Computed values

rev-vdW-DF2 with HSE06 band edges run on ordered AlSb₀.₇₅As₀.₂₅ in P4̄3m, Be on the Al site (Be(Al)), ordered alloy, chemical potentials referenced to the elemental phases (remark: not checked against measurements) finished: E_form (EF at midgap) = 0.62 eV, favored charge state for the Fermi level at the gap center = -1 e
optB88-vdW//rev-vdW-DF2 run on the reaction AlH3(N(CH3)3)* → AlH3* + N(CH3)3* on Al-terminated Al3Ta(110) precovered with 15.1 F per nm², 1.4 nm² cell (remark: the same calculation in rev-vdW-DF2 missed its lab check on clean surfaces' barriers; the layer has a lower arrangement that the search missed; the surface itself rearranges; counts from the reactant's rearranged layer; the top may be too high, as its layer is in a higher form than the reactant's; the search may have missed a lower arrangement of the layer; may include a further rebuilding of the surface; any barrier to entering the layer is left out; only an estimate, as no saddle converged) finished: transition-state energy referenced to the vapour-phase reactant = -0.76 eV
rev-vdW-DF2 run on (101)-oriented alpha-cristobalite SiO₂ with 4.9 Q3 Si-OH surface sites per nm², band of the Si-O stretch of OH bonded to Si (mixed with the bend of OH bonded to Si; motion of the slab's own bonds; the lower in wavenumber of 2 such; 3 modes per cell) at the reacting site before the step O-SiMe3* + [AlMe2(OiPr)]2 → O-Al2Me3(OiPr)2* + SiMe4 (earlier: SiMe3(NMe2) binds at O-H and loses NMe2 as HNMe2), 1.6 nm² per periodic cell finished: average length of the stretching bonds = 1.644 Å
rev-vdW-DF2 run on clean RuAl(110) surface, ordered monolayer of the phosphonic acid C7H9O3P (R-PO(OH)2 → RPO3H* + ½ H2, R = benzyl), 3.19 molecules/nm², 2 per cell (remark: r2SCAN+rVV10's magnetism here may be an artefact) finished: mean molecule–substrate bond count = 3 per molecule, mean d(O_mol–Al_surf) = 2.00 Å, mean d(O_mol–Ru_surf) = 2.29 Å